PBEsol run on C₅HfTa₄ [#71], -1% uniaxial strain along [001] finished: density of states within about 0.2 eV of the Fermi level = 0.263 states/eV per atom
r²SCAN run on Cu₂S [#96], -1% uniaxial strain along [110] finished: lowest optical phonon at the zone centre (negative if imaginary) = 50.55 cm⁻¹
PBE run on orthorhombic CaHfO3 [Pnma], +1.5% biaxial strain in the (100) plane finished: hole mass (harmonic mean over directions) = 0.881 m_e
PBE run on ZrSiO4 [F-43m] finished: bulk modulus = 102 GPa; vs lab value: ZrSiO4 (zircon, I41/amd): bulk modulus 227.98 GPa (single crystal, 298 K, adiabatic, Hill average from single-crystal elastic constants, ultrasonic pulse)